{"compound": "magnesium metavanadate", "space_group": "C2/m", "method": "r2SCAN meta-GGA", "longest distance from V to its first shell of neighbours [Å]": 2.073}
{"compound": "Ag2VPO6", "space_group": "C2/m", "system": "-1% biaxial strain in the (010) plane", "method": "r2SCAN meta-GGA", "longest distance from V to its first shell of neighbours [Å]": 1.691, "strain normal to the (010) plane [%]": 0.485}
{"compound": "VRuPtAu", "space_group": "Pmmm", "system": "-1.5% biaxial strain in the (100) plane", "method": "r2SCAN meta-GGA", "remark": "doubtful", "longest distance from V to its first shell of neighbours [Å]": 2.781, "strain normal to the (100) plane [%]": 1.741}
{"compound": "VAu5", "space_group": "P2/m", "system": "+1.5% biaxial strain in the (001) plane", "method": "r2SCAN meta-GGA", "longest distance from V to its first shell of neighbours [Å]": 2.948, "strain normal to the (001) plane [%]": -2.211}
{"compound": "VRh", "space_group": "Cmmm", "system": "+0.8% uniaxial strain along [001]", "method": "r2SCAN meta-GGA", "longest distance from V to its first shell of neighbours [Å]": 2.810, "mean transverse strain [%]": -0.194}
{"compound": "NbVB8", "space_group": "C2/m", "system": "at 6 GPa", "method": "r2SCAN meta-GGA", "longest distance from V to its first shell of neighbours [Å]": 2.303, "change in volume [%]": -2.305}
{"compound": "MgLiVO4", "space_group": "Cmcm", "method": "HSE06 hybrid DFT", "longest distance from V to its first shell of neighbours [Å]": 1.737}
{"compound": "α-V2O5", "space_group": "Pmmn", "system": "+3% uniaxial strain along [010]", "method": "r2SCAN meta-GGA", "longest distance from V to its first shell of neighbours [Å]": 2.087, "mean transverse strain [%]": -1.800}